With rev-vdW-DF2, we obtain for rhombohedral Cu₃Te (space group R3̄m, No. 166) a total magnetic moment per atom of 0.0 Bohr magnetons per atom. Calculations on tetragonal MgTa₃Ru₂Pt₂ (space group P4/nmm, No. 129) with DFT-PBE yield a total magnetic moment per atom of 0.0 Bohr magnetons per atom. With r2SCAN+U, we obtain for monoclinic SrCoGe₂O₆ (space group C2/m, No. 12) (remark: the magnetic order is undecided) a total magnetic moment per atom of 0.3 Bohr magnetons per atom. With DFT (r2SCAN), we obtain for Ti2Ni3Ga (space group P-3m1) a total magnetic moment per atom of 0.2 Bohr magnetons per atom.